crystal, space group, method, formation energy per atom [eV atom⁻¹]
Sc3Zr2N4, "R-3m, rhombohedral", r²SCAN, -1.87
In4Bi3As, "P-43m, cubic", GGA-PBEsol, 0.02
SbAsSe3, Pnma, HSE06+D3, -0.18
Pt2Au, "P-3m1, trigonal", r²SCAN, 0.04